{"formula": "tetragonal Ag1 Ga5 S4 Se4", "sg": "P-42m, #111", "xc": "PBEsol", "E_f [eV per atom]": -0.57}
{"formula": "tetragonal Ca1 Ge1 Ru2 Si1", "sg": "I4mm, #107", "xc": "r2SCAN", "E_f [eV per atom]": -0.68}